compound; space group; case; functional; remark; result
Yb2MnS4; No. 141; -; DFT (PBEsol); doubtful; "electronic density of states near the Fermi level (within about 0.4 eV) 0.009 states/eV per atom; spin polarization near EF 72.61 %"
Y5Al3C4; No. 127; carbon-site boron (B_C) (next to 2 Al), 12.5% B; BEEF-vdW; -; electronic density of states near the Fermi level (within about 0.4 eV) 0.353 states/eV per atom
Ag3SnSe3; No. 148; neutral selenium-on-tin antisite (Se_Sn), 28-atom cell; r2SCAN+rVV10; -; electronic density of states near the Fermi level (within about 0.4 eV) 0.247 states/eV per atom
Hf3Ta2NbC6; P-3m1; Sc substituting for Hf (site 2 of 2), 1 in 9; r2SCAN meta-GGA; -; electronic density of states near the Fermi level (within about 0.4 eV) 0.259 states/eV per atom
Co4NiSi5; P4/m; neutral Ni-on-Si antisite (8-fold site), 30-atom cell; HSE06 hybrid DFT; -; "electronic density of states near the Fermi level (within about 0.4 eV) 0.158 states/eV per atom; spin polarization near EF 20.82 %; M_tot per cell 12.04 μ_B; highest spin magnetic moment among all atomic sites 1.182 μ_B"
Sb3Se2; No. 166; neutral antimony self-interstitial (Sb_i), 35-atom cell; optB86b-vdW; -; electronic density of states near the Fermi level (within about 0.4 eV) 0.376 states/eV per atom
ScZn2Ge; P4/mmm; neutral H interstitial, 32-atom cell; HSE06 hybrid DFT; -; electronic density of states near the Fermi level (within about 0.4 eV) 0.243 states/eV per atom
ZrNiAuAl; No. 187; nickel-site palladium (Pd_Ni), 1 in 8; TM; -; electronic density of states near the Fermi level (within about 0.4 eV) 0.489 states/eV per atom
Zr2CuGe4; No. 63; -; v2-sregTM; -; electronic density of states near the Fermi level (within about 0.4 eV) 0.296 states/eV per atom
BaLaCuO4; No. 107; neutral vacancy on the oxygen sublattice (V_O) (next to 1 Cu and 1 La), 35-atom cell; r2SCAN meta-GGA; -; electronic density of states near the Fermi level (within about 0.4 eV) 0.282 states/eV per atom
FeSi-type PdAl; -; palladium-site ruthenium (Ru_Pd), 1 in 16; OFR2; -; electronic density of states near the Fermi level (within about 0.4 eV) 0.345 states/eV per atom
LaPd6Bi; No. 123; bismuth-site silicon (Si_Bi), 1 in 4; r2SCAN meta-GGA; -; electronic density of states near the Fermi level (within about 0.4 eV) 0.339 states/eV per atom
Cr5Te4Se4; No. 12; tellurium-site bromine (Br_Te), 1 in 8; HSE06 hybrid DFT; -; "electronic density of states near the Fermi level (within about 0.4 eV) 0.196 states/eV per atom; spin polarization near EF 46.60 %; M_tot per cell 29.32 μ_B; highest spin magnetic moment among all atomic sites 3.412 μ_B"
In3Te4; No. 166; -; N12-SX; -; electronic density of states near the Fermi level (within about 0.4 eV) 0.189 states/eV per atom
MgTiPd14; P4/mmm; neutral Mg-on-Pd antisite (site 2 of 5), 32-atom cell; LAK; doubtful: the average over energy may be far from the value at the Fermi level itself, and can even change the other way; electronic density of states near the Fermi level (within about 0.4 eV) 0.875 states/eV per atom
FeRhS4; P21/c; neutral S-on-Rh antisite, 24-atom cell; r2SCAN+SOC; -; electronic density of states near the Fermi level (within about 0.4 eV) 0.617 states/eV per atom